First-principles data

With PBEsol on r2SCAN geometries, we obtain for iron interstitial in hydrogenated SiCN glass, 39 at.% hydrogen (mean over cells' lowest sites) (remark: not checked against measurements; the glass is a bond-switching model) a (2+/1+) charge transition level above the VBM of 0.50 eV and a (1+/0) charge transition level above the VBM of 1.53 eV.

Calculations on the Ag$_\text{i}$ defect in alpha-germanium selenide in Pnma with G₀W₀@r2SCAN + r2SCAN+rVV10 relaxation energies (remark: a lower state may be missing; less sure for a partly filled d or f shell; not converged with the cell's size; not checked against measurements) yield a (1+/1-) charge transition level above the VBM of 1.08 eV.

With DD-RSH-CAM, we obtain for the Pt$_\text{Al}$ defect in ordered Ga$_{0.5}$Al$_{0.5}$Sb in P-4m2 (an ordered alloy) (remark: spin-orbit coupling matters here, and is left out; may be too deep; less sure for a partly filled d or f shell; a charge may not be stable) a (1-/2-) charge transition level above the VBM of 0.96 eV and a (1-/2-) charge transition level below the CBM of 0.20 eV.

With PBEsol on r2SCAN geometries, we obtain for an Ru atom inserted into amorphous SrTiO$_3$ (mean over cells' lowest sites) (remark: not checked against measurements; a learned potential made the glass) a (1+/0) charge transition level above the VBM of 2.05 eV.

With HSE06 + a hydrogenic model with r2SCAN's band mass, we obtain for the Li$_\text{i}$ defect in Aurivillius-phase strontium bismuth tantalate in Cmc2$_1$ (remark: a lower state may be missing; the host's gap is unsure; this method missed its lab check) a (1+/0) charge transition level above the VBM of 3.76 eV and a (1+/0) charge transition level below the CBM of 0.00 eV.

With PBEsol on r2SCAN geometries, we obtain for iridium interstitial in hydrogenated SiCN glass, 21 at.% hydrogen (mean over cells' lowest sites) (remark: not checked against measurements; the glass is a bond-switching model; the guest binds to a flaw of the glass in some cells; inside a band) a (3+/1+) charge transition level above the VBM of -0.29 eV.

With r2SCAN with HSE06 band edges, we obtain for the Ag$_\text{i}$ defect in Al$_7$BN$_8$ in Cm (an ordered alloy) (remark: a lower state may be missing; less sure for a partly filled d or f shell; the host's gap may be too narrow) a (2+/1+) charge transition level above the VBM of 0.41 eV, a (2+/1+) charge transition level below the CBM of 4.68 eV, a (1+/0) charge transition level above the VBM of 3.63 eV, a (1+/0) charge transition level below the CBM of 1.46 eV, a (0/1-) charge transition level above the VBM of 4.20 eV and a (0/1-) charge transition level below the CBM of 0.89 eV.

Calculations on the Al$_\text{i}$ defect in disilicon dinitride oxide in Cmc2$_1$ with G₀W₀@r2SCAN + r2SCAN relaxation energies (remark: a lower state may be missing; the guest may have taken a host atom's site; the host's gap may be too narrow; not converged with the cell's size; not checked against measurements) yield a (1+/0) charge transition level above the VBM of 4.42 eV.